Computed values

[GGA-PBEsol] ZrTa2C3 [P2/m], neutral Ta vacancy (site 1 of 3), 24-atom cell, from the pure elements: formation energy = 5.97 eV
[GGA-PBE] Ge4Si [Imm2, No. 44]: formation energy = 0.02 eV/atom
[GGA-PBE] BaSr3Zr4O12 [Pm, No. 6]: mean distance from Sr to its 8 nearest neighbours = 2.761 Å, mean distance from Ba to its 8 nearest neighbours = 2.855 Å
[LDA] InAlN2 [Pmn2_1, No. 31], neutral vacant indium site, 32-atom supercell, elemental reference states (remark: doubtful: it includes the strain energy of another functional's geometry): formation energy = 6.60 eV
[GGA-PBE] TaNb2C3(001) [Immm, No. 71], 9.5 Å thick film: density of states within about 0.2 eV of the Fermi level = 0.385 states/eV per atom
[GGA-PBE] Mg6AgIn [P4/mmm, No. 123]: lattice constant a = 4.423 Å, lattice constant c = 8.820 Å
[GGA-PBE] jadeite (NaAlSi2O6): calculated band gap = 5.42 eV
[r²SCAN] BaMg2Tl(110) [Fm-3m, No. 225], 8.1 Å thick film: calculated band gap = 0.00 eV